Formula & Symmetry & Theory & Remark & E$_f$ [eV atom⁻¹] \\
\hline
SnCd$_5$SeTe$_5$ & No. 6 & GGA-PBEsol & - & -0.28 \\
Ge$_7$Si$_4$C$_3$ & No. 160 & BEEF-vdW & doubtful: it includes the strain energy of another functional's geometry & 0.42 \\
NiAgIr$_6$ & No. 123 & GGA-PBEsol & - & 0.30 \\
NaAg$_2$PCl$_6$ & No. 146 & BLYP+D3 & doubtful: it includes the strain energy of another functional's geometry & -1.05 \\
W$_2$Co$_4$CuNi & No. 129 & GGA-PBEsol & - & -0.03 \\
TiNi$_5$Cu$_{10}$ & No. 65 & MACE-MPA-0 (machine-learned potential) & - & -0.01 \\
CoPt4Ni2Cu & P4mm & optB86b-vdW & doubtful: it includes the strain energy of another functional's geometry & -0.10 \\
Ti$_3$Cu$_5$ & No. 65 & GGA-PBEsol & - & 0.00 \\
CoRuBr6 & C2/m & rev-vdW-DF2 & doubtful & -0.47 \\
Ti$_2$VS$_4$Te$_2$ & No. 156 & r²SCAN+D3(BJ) & - & -1.04 \\
UMn2 & Cmcm & r²SCAN & - & 0.27 \\
Rb$_2$TaBr$_6$ & No. 225 & HSE06 & - & -1.44 \\